Simulation summary

Within DFT-PBEsol, Fr₂CuAgSO₃ (Cm) (remark: doubtful) is found to have an orientationally averaged electronic relative permittivity ε_r,∞ of 4.557 and a directionally averaged long-wavelength refractive index of 2.135.
Within DFT (LDA), WTeO6 (R-3) is found to have a formation energy per atom of -1.79 eV/atom.
Within vdW-DF-cx, SrAg₂GaSn (I4mm) is found to have a formation energy per atom of -0.37 eV/atom.
VAlO2 (R-3m) was studied in DFT (LDA), where its atomic volume equals 10.0 A^3/atom.
wolframite indium tantalate (P2/c) (uniaxial ε_[010] = +1%, ε_⊥ = 0) was studied in DFT-r2SCAN, where its lowest Γ-point phonon frequency excluding acoustic modes (imaginary reported as negative) equals 106.5 cm^-1, its orientationally averaged electronic relative permittivity ε_r,∞ equals 4.501 and its directionally averaged long-wavelength refractive index equals 2.122.
Within rigid-ion Morse (force field), zinc aluminate spinel (Fd3̄m) (ε_biax = -2% in the (110) plane) is found to have a strain-induced change in total energy of 9.214 meV/atom and a half-trace of the in-plane stress tensor (compression negative) of -7.888 GPa.
Within EAM (force field), Pt₅Ag (Cmmm) is found to have a B_0 of 265 GPa.
Within DFT-r2SCAN, ordered Rb₀.₂₅K₀.₅Na₀.₂₅Br (P2/m) (ε_biax = +1.5% in the (001) plane) is found to have a lowest Γ-point phonon frequency excluding acoustic modes (imaginary reported as negative) of 38.54 cm^-1, an orientationally averaged electronic relative permittivity ε_r,∞ of 2.480 and a directionally averaged long-wavelength refractive index of 1.575.
Y₂RuCo₃ (R3̄m) was studied in MACE-MPA-0 (machine-learned potential), where its lowest Γ-point phonon frequency excluding acoustic modes (imaginary reported as negative) equals 63.81 cm^-1.
Mg6S5Se (C2/m) was studied in BEEF-vdW (remark: doubtful), where its reciprocal of the direction-averaged inverse hole effective mass equals 0.510 m_e.
FeSi2 (P4/mmm) (-2.4% biaxial strain in the (001) plane, other dimensions held) was studied in DFT-HSE06 (remark: without LO-TO splitting), where its highest optical phonon frequency at Γ equals 601 cm^-1.
Within r2SCAN+SOC, V₅Mo₃ (Pmm2) is found to have an average DOS within approximately ±0.2 eV of the Fermi level of 1.048 states/eV per atom.
LaCuRhGe₂ (I4̄m2) was studied in PET-OMat-S (machine-learned potential), where its lowest Γ-point phonon frequency excluding acoustic modes (imaginary reported as negative) equals 65.86 cm^-1.
Ru₂NiAl₃ (P4/mmm) was studied in DFT-HSE06, where its average DOS within approximately ±0.4 eV of the Fermi level equals 0.347 states/eV per atom.
Pb₂CuO₂F₂ (I4/mmm) was studied in DFT-PBEsol (remark: without LO-TO splitting), where its highest optical phonon frequency at Γ equals 599 cm^-1.
Mg2ScSn (P4/mmm) was studied in MVS, where its average DOS within approximately ±0.2 eV of the Fermi level equals 0.331 states/eV per atom and its average Fermi velocity equals 7.109 10⁵ m/s.
HfRu₂In (Fm3̄m) was studied in DFT-PBEsol, where its θ_D from elastic constants equals 339.9 K.
Within HISS, GeCd2Zn3O6 (R3) is found to have an atomic volume of 13.4 A^3/atom.
Within DFT-PBEsol, ordered Sn₀.₁₂₅Ge₀.₈₇₅ (R3) is found to have a formation energy per atom of 0.12 eV/atom.
Within N12, TaSi2C3 (P3m1) (-1% uniaxial strain along [0001]) is found to have an average DOS within approximately ±0.2 eV of the Fermi level of 0.391 states/eV per atom, a strain-induced change in total energy of 1.452 meV/atom and a σ (uniaxial, tension positive) of -4.122 GPa.
Within r2SCAN+SOC, NaCl-type gallium telluride is found to have an average DOS within approximately ±0.2 eV of the Fermi level of 0.407 states/eV per atom and an average Fermi velocity of 11.08 10⁵ m/s.
Within DFT (LDA), SrMgAgBi (F4̄3m) is found to have a B_0 of 47 GPa.
Within LDA+SOC, HfAlS (P4/nmm) (on the lattice of HfGaS) is found to have an average DOS within approximately ±0.2 eV of the Fermi level of 0.356 states/eV per atom.
Within DFT-PBEsol, NaAlSnPbO₆ (R3) is found to have an electron effective mass m* of 0.26 m_e.